Calculated properties

We ran r²SCAN on delta-AuSn in P63/mmc, no. 194 (+2% biaxial strain in the (0001) plane) and found that its DOS within ~0.2 eV of E_F is 0.324 states/eV per atom, its Fermi velocity averaged over the Fermi surface is 11.90 10⁵ m/s, its elastic strain energy is 8.694 meV/atom and its avg. in-plane stress (+ = tension) is 2.912 GPa.
We ran PBEsol on DyCu2Sn2 in I4/mmm, no. 139 (remark: doubtful) and found that its DOS within ~0.2 eV of E_F is 1.705 states/eV per atom.
When TiNi6As in P4/mmm, no. 123 is calculated with SG4, the DOS within ~0.2 eV of E_F is 0.546 states/eV per atom.
When BaZnCdGa2 in Imm2, no. 44 (on the lattice of BaZnInGa2) is calculated with PBEsol, the DOS within ~0.2 eV of E_F is 0.419 states/eV per atom, the polycrystalline shear modulus in the Voigt-Reuss-Hill approximation is 29.63 GPa, the Hill-averaged Young's modulus is 73.80 GPa, the VRH Poisson's ratio is 0.245, the longitudinal sound velocity v_l (polycrystalline) is 3.659 km s⁻¹ and the transverse sound velocity v_t of the polycrystalline aggregate is 2.126 km s⁻¹.
When Cu3Au-type Pt3In is calculated with WC, the DOS within ~0.2 eV of E_F is 0.766 states/eV per atom and the Fermi velocity averaged over the Fermi surface is 3.919 10⁵ m/s.
When Mg2Ir2Ga3 in C2/m, no. 12 is calculated with PBEsol, the DOS within ~0.2 eV of E_F is 0.380 states/eV per atom.
When LuInSn2 in P4/nmm is calculated with HSEsol, the DOS within ~0.2 eV of E_F is 0.355 states/eV per atom.
We ran HSE06 on Fe6BSi2 in P-62m (+3% biaxial strain in the (0001) plane, other dimensions held) and found that its DOS within ~0.2 eV of E_F is 0.318 states/eV per atom, its spin polarization P close to the Fermi level is -12.68 %, its maximum atom-resolved spin moment is 2.864 Bohr magnetons, its elastic strain energy is 24.07 meV/atom and its avg. in-plane stress (+ = tension) is 9.973 GPa.
When WGe2 in I4/mmm, no. 139 (-1.2% biaxial strain in the (110) plane) is calculated with r²SCAN, the DOS within ~0.2 eV of E_F is 0.184 states/eV per atom, the Fermi velocity averaged over the Fermi surface is 4.735 10⁵ m/s, the elastic strain energy is 6.635 meV/atom and the avg. in-plane stress (+ = tension) is -6.171 GPa.
When Hf4BP3 in Pm-3m (at 4.5 GPa) is calculated with MS1, the DOS within ~0.2 eV of E_F is 0.333 states/eV per atom.
We ran SCAN on Os2Co3Ge in P-3m1 and found that its DOS within ~0.2 eV of E_F is 0.868 states/eV per atom, its spin polarization P close to the Fermi level is -28.74 % and its maximum atom-resolved spin moment is 1.568 Bohr magnetons.
When Ga2AlF6 in C2/m is calculated with PBEsol, the DOS within ~0.2 eV of E_F is 0.092 states/eV per atom.
We ran PBEsol on TiCu5 in F-43m, no. 216 (+1.5% uniaxial strain along [110], other dimensions held) and found that its DOS within ~0.2 eV of E_F is 0.707 states/eV per atom, its elastic strain energy is 2.191 meV/atom and its uniaxial stress (tension positive) is 3.701 GPa.
We ran rev-vdW-DF2 on AgNbS3 in P21/m and found that its DOS within ~0.2 eV of E_F is 0.122 states/eV per atom.
When Ti2Pd7 in C2/m, no. 12 (on the lattice of Ti2Ni7) is calculated with v2-sregTM, the DOS within ~0.2 eV of E_F is 0.679 states/eV per atom.
We ran SOGGA on Nb6MoPd in I4/mmm (-0.5% biaxial strain in the (110) plane) and found that its DOS within ~0.2 eV of E_F is 0.769 states/eV per atom.
We ran vdW-DF2 on Ni5CuGa4 in P4/mmm, no. 123 (-2.4% biaxial strain in the (001) plane) and found that its DOS within ~0.2 eV of E_F is 0.466 states/eV per atom.
We ran PBEsol on Sc2Rh4PbAl in P4/mmm, no. 123 and found that its DOS within ~0.2 eV of E_F is 0.301 states/eV per atom, its polycrystalline shear modulus in the Voigt-Reuss-Hill approximation is 79.17 GPa, its Hill-averaged Young's modulus is 205.6 GPa, its C11 is 264.7 GPa, its C12 is 115.2 GPa and its C13 is 134.2 GPa.
We ran HISS on Ni7Co in R-3m, no. 166 (on the lattice of Mn7Co) (remark: doubtful: the cell isn't fully relaxed) and found that its DOS within ~0.2 eV of E_F is 0.486 states/eV per atom, its spin polarization P close to the Fermi level is -40.66 % and its maximum atom-resolved spin moment is 2.045 Bohr magnetons.
When HgCdTeSe in P4/mmm, no. 123 is calculated with r²SCAN, the DOS within ~0.2 eV of E_F is 0.334 states/eV per atom and the Fermi velocity averaged over the Fermi surface is 6.523 10⁵ m/s.
When In2AlS4 in I-4 (on the lattice of In2AlSe4) is calculated with r²SCAN, the DOS within ~0.2 eV of E_F is 0.365 states/eV per atom.
We ran PBEsol on TaMoSi3C5 in P3m1, no. 156 and found that its DOS within ~0.2 eV of E_F is 0.315 states/eV per atom.
When ScRuIn5 in P4/mmm, no. 123 is calculated with rMS-RPBEl, the DOS within ~0.2 eV of E_F is 0.427 states/eV per atom.
We ran r²SCAN on Pt3Cu4 in R3m, no. 160 (+3% biaxial strain in the (10-10) plane) and found that its DOS within ~0.2 eV of E_F is 0.474 states/eV per atom, its elastic strain energy is 23.02 meV/atom and its avg. in-plane stress (+ = tension) is 8.768 GPa.
We ran HISS on Ca4Ni4Ga in C2/m, no. 12 and found that its DOS within ~0.2 eV of E_F is 0.369 states/eV per atom.
We ran MGGAC on Zr2InN in P63/mmc and found that its DOS within ~0.2 eV of E_F is 0.401 states/eV per atom.
When MnFe2Pt2Pd5 in P4mm, no. 99 (-0.8% biaxial strain in the (001) plane) is calculated with LDA, the DOS within ~0.2 eV of E_F is 1.053 states/eV per atom, the spin polarization P close to the Fermi level is -25.35 % and the maximum atom-resolved spin moment is 3.739 Bohr magnetons.
When HfMn2P2 in I4/mmm, no. 139 is calculated with LDA, the DOS within ~0.2 eV of E_F is 0.701 states/eV per atom.
We ran r²SCAN on Nb2MoAs6 in C222 and found that its DOS within ~0.2 eV of E_F is 0.446 states/eV per atom.
We ran HSE06 on BaRu2Sb2 in I4/mmm, no. 139 and found that its DOS within ~0.2 eV of E_F is 0.251 states/eV per atom.
When Li2BaCd2Ge2 in R-3m, no. 166 (+2% uniaxial strain along [1-100], other dimensions held) is calculated with PBEsol, the DOS within ~0.2 eV of E_F is 0.263 states/eV per atom, the elastic strain energy is 2.476 meV/atom and the uniaxial stress (tension positive) is 1.898 GPa.
We ran r²SCAN on EuNi2Ga in P63/mmc and found that its DOS within ~0.2 eV of E_F is 1.404 states/eV per atom, its spin polarization P close to the Fermi level is 63.18 %, its polycrystalline shear modulus in the Voigt-Reuss-Hill approximation is 33.91 GPa, its Hill-averaged Young's modulus is 88.10 GPa, its C11 is 174.6 GPa and its C12 is 73.30 GPa.